DFT results

DFT-PBEsol run on Zn2Cd2Se2TeS (space group P3m1, no. 156), neutral Cd(Te) defect, supercell size: 32 atoms finished: average outward breathing displacement of the defect's nearest neighbours = 0.056 Å, maximum atomic displacement in the host lattice = 0.086 Å
DFT (LDA) run on alpha-Ge, As(Ge) defect, 1-in-32 replacement finished: substitution energy = 0.7 eV